First-principles data

At the MACE-MPA-0 (machine-learned potential) level, tetragonal ordered Zn0.25Cd0.5Hg0.25Te (space group P-42m) shows a formation energy of -0.41 eV/atom.
At the HSE06+D3(BJ) level, cadmium-site bismuth in monoclinic CdI4Pb (space group C2/m) (site fraction 1/6) (remark: doubtful: a missing or small moment may come from starting with too little spin, or none) shows a calculated largest E_g near the Fermi energy of 2.369 eV and a calculated HOMO-LUMO energy gap ΔE_HL of 0.000 eV.
According to vdW-DF3-opt2, a neutral vacancy on the silicon sublattice (site 1 of 4) in trigonal C3PbSi2 (space group P3m1) (36-atom host supercell) has a calculated HOMO-LUMO energy gap ΔE_HL of 0.000 eV.
According to r²SCAN+D3(BJ), tantalum-site molybdenum in rhombohedral Bi2NaO6Ta (space group R3) (site fraction 1/4) has a M_tot per cell of 1 Bohr magnetons.
According to HISS, the rhombohedral ordered In0.2Al0.8P0.8As0.2 (11-20) surface (space group R3m) (5.9-Å-thick slab) has an IP of 6.18 eV.
According to DFT (PBEsol), a neutral Rh-on-Ge antisite in Mg2RhAl4Ge2 (space group C2/m) (36-atom cell) has a density of states within about 0.4 eV of the Fermi energy of 0.237 states/eV per atom.
At the DFT (r2SCAN) level, the tetragonal HI2K (100) surface (space group I4/mcm) (7.9-Å-thick slab) shows a surface formation energy of 0.07 J/m^2.
At the vdW-DF3-opt1 level, Cd substituting for Cu in AgCu2I4 (space group P-42m) (1 in 8) (remark: doubtful: it includes the strain energy of another functional's geometry) shows a ΔE_sub of -1.12 eV.